First-principles data

Crystal; Space group; Case; Theory; Remark; Nearest-neighbour distance of Cu in the bulk, charge state +1 [Å]; Löwdin atomic charge on Cu in the bulk (q = +1) [e]
gallium(III) arsenide; F-43m, no. 216; Cu_i at the Ga-terminated core of the 30° Shockley partial, Burgers vector 1/6⟨112⟩, line along ⟨110⟩, glide plane (111), core structure: glide set, with its core atoms paired along the line, one defect per 16.0 Å of line; r²SCAN; -; 2.49; 0.84
elemental silicon; Fd-3m, no. 227; Cu interstitial at the Lomer dislocation, Burgers vector 1/2⟨110⟩, line along ⟨110⟩, glide plane (001), core structure: 5/7 ring, one defect per 15.4 Å of line; r²SCAN; the crystal between the cell's cores is strongly sheared; 2.42; 0.88